When Na2Zn2O3 (P21/c) is calculated with HSE, the E$_{f}$ is -1.46 eV per atom.